Computed values

## NaMnBr3 (space group R-3)
r2SCAN+U+rVV10 results
average Bader charge of Na: 0.87 e
average Bader charge of Mn: 1.37 e
average Bader charge of Br: -0.75 e

## LiPbBiCl6 (space group P-31c)
r2SCAN+rVV10 shifted to the HSE06 gap results
refractive index perpendicular to the c axis at 589 nm: 2.13
c-axis refractive index at 589 nm: 2.11

## alpha-Ti(HPO4)2·H2O
r2SCAN+rVV10 results
elastic tensor component C46: 10.4 GPa

## lanthanum yttrium sulfide (LaYS3) (space group P21/m)
DFT-HSE06 results
computed direct band gap: 1.70 eV
computed band gap with SOC: 1.69 eV